monoclinic NbSb2 (niobium diantimonide) in C2/m was studied in r²SCAN+rVV10, where its ΔHf equals -0.34 eV atom⁻¹. tetragonal NaAlSiS4 in I-4 was studied in r²SCAN (remark: without LO-TO splitting), where its top zone-centre optical mode equals 518 1/cm. hexagonal NaBaP in P-62m was studied in r²SCAN+rVV10, where its mass density equals 3.78 g cm⁻³, its ΔE vs. competing phases equals -76 meV atom⁻¹ and its cohesive energy Ec equals 3.30 eV atom⁻¹. Within r²SCAN, YRu2OsB2 in Cmmm is found to have a flat-surface solar absorptance of 38 %, a plasmonic FOM (−Re ε/Im ε) at 633 nm of 0.46, a power reflection coefficient at 633 nm of 59 %, a visible light transmittance of a film 10 nm thick of 37 %, a polarization-dependent reflectance difference (633 nm) of 7 points and a mean imaginary relative permittivity ε″ due to interband transitions in the 800–2500 nm range of 44.6. Within r²SCAN, hexagonal YRh5 in P6/mmm is found to have a ΔHf of -0.33 eV atom⁻¹. Within r²SCAN, tetragonal LaTaN2Se in P4mm is found to have a total magnetic moment per atom of 0.00 μB per atom. Within r²SCAN+rVV10, orthorhombic Cs2P2S6 in Immm is found to have a calculated Eg of 2.13 eV. Within r²SCAN+rVV10, from the Fermi surface, hexagonal Re2C in P6_3/mmc is found to have a ⟨ħω_p⟩ of 6.29 eV. Zr2SiSb3 in P-4m2 was studied in PBEsol, where its resistivity ρ at 300 K equals 26.7 μΩ cm. Within a calculation of effective masses (r²SCAN on HSE06+D3's structure, without spin-orbit coupling), tetragonal SrCaS4 in I422 is found to have a ⟨mh*⟩ (r²SCAN) of 0.49 m₀, an electron DOS mass of 2.37 m₀, a lightest principal electron mass of 0.46 m₀, a maximum directional electron effective mass of 2.06 m₀, an energy separation to the next conduction band at the CBM of 0.61 eV and a hole DOS mass of 0.61 m₀. monoclinic YCBr in C2/m was studied in r²SCAN, where its total magnetic moment per atom equals 0.00 μB per atom. Within r²SCAN+rVV10, cubic NdInS2 in Fd-3m is found to have a volume of 27.1 Å³/atom.